Simulation summary

Compound	Symmetry	Case	Theory	Surface formation energy [J m-2]
Tm3Pd3Ga8	Immm, No. 71	(121) facet	r²SCAN	1.41
rock-salt cadmium sulfide	-	(311) facet	r²SCAN+rVV10	0.71
GaAl4N5	P2_1, No. 4	(101) facet	r²SCAN+rVV10	2.59
BaZr5P6	P-3m1, No. 164	(10-10) facet	r²SCAN	0.96
L10 NiPt	P4/mmm, No. 123	(201) facet	r²SCAN	2.01
Sc4Ge3	I-43d, No. 220	(100) facet	r²SCAN	1.40
CaB2O4	P63	(10-11) surface	r²SCAN	1.02
TaNb	P4/nmm	(111) surface	r²SCAN	2.66